Simulation summary

Q: What does DFT (r2SCAN) give for B3 Ca4 La1 O10 (Cm, monoclinic)?
A: The dE_g/dP is 52.7 meV/GPa, the computed V(dE_g/dV) is -5.40 eV, the computed dE_g^dir/d ln V is -5.40 eV and the bulk modulus is 103 GPa.

Task: estimate the DFT (r2SCAN) result for Al2 Ca1 Cu3 (Cmcm, orthorhombic).
Answer: Ca-site V_zz 1.36 ×10²¹ V/m², Ca quadrupolar asymmetry parameter η_Q 0.93, Ca NQCC (absolute value) 1.34 MHz, highest nuclear quadrupole resonance frequency of calcium 0.261 MHz, Al-site V_zz 1.01 ×10²¹ V/m² and Al quadrupolar asymmetry parameter η_Q 0.72

Task: estimate the r²SCAN+rVV10 shifted to the HSE06 gap result for Cu1 I4 K1 Li2 (I-42m, tetragonal).
Answer: real part of the refractive index at 589 nm with the electric field perpendicular to c 1.99 and n_c(589 nm) 1.94

Task: estimate the DFT (r2SCAN) result for Y1 Zn1 Zr2 (Immm, orthorhombic).
Answer: plasma frequency 3.52 eV, √⟨v_F²⟩ 3.84 ×10⁵ m/s, bulk resistivity × electron mean free path 16.1 ×10⁻¹⁶ Ω m², lowest plasma frequency ω_p 2.75 eV, maximum plasma energy ħω_p 4.16 eV and product of bulk resistivity and mean free path (ρ_0λ) along the optimal axis 12.0 ×10⁻¹⁶ Ω m²

Q: What does DFT (r2SCAN) give for Sm2NiGa9Ge2 (P4/nmm)?
A: The occupation n_5d per Sm atom is 2.3, the samarium 5d band centre (filled states only, Fermi level at zero) is -2.89 eV, the occupation n_3d per Ni atom is 8.9, the nickel 3d band centre (filled states only, Fermi level at zero) is -2.35 eV, the occupation n_4s per Ga atom is 1.1 and the gallium 4s band centre (filled states only, Fermi level at zero) is -6.70 eV.

Task: estimate the DFT (r2SCAN) result for Sr3Ag4In2 (C2/m).
Answer: ħω_p (intraband, unscreened) 3.22 eV, minimum unscreened plasma energy over polarizations 2.57 eV, lowest plasmon frequency 8.49 eV, LSPR quality factor −ε′/ε″ (λ = 633 nm) 0.62, solar-weighted absorptance of an optically thick sample 34 % and T_lum (film thickness 10 nm) 33 %

Task: estimate the DFT (r2SCAN) result for Ag6 Ba12 Sn1 (Im-3, cubic).
Answer: cell volume per atom 42 Å^3/atom

Q: What does r²SCAN+rVV10 give for As3 Ge1 La8 Se4 (R-3m, rhombohedral)?
A: The N(E_F) is 0.36 per eV per atom.